## Dy3SnSe2 [Immm]
r²SCAN+rVV10 results
shear modulus: 47 GPa
Young's modulus: 116 GPa